Simulation summary

Compound; Case; Functional; Remark; Gibbs free energy change for the reaction at 25 °C [kJ/mol]
aqueous reaction Si(OH)3(OC(O)(CH3)) + H3PO4 → CH3COOH + Si(OH)3(OP(O)(OH)2); undissociated molecules at 1 mol/L in pure water, no explicit solvent; PBE0-D3(BJ)/SMD//B3LYP-D4; checked against only a few measurements; -17.9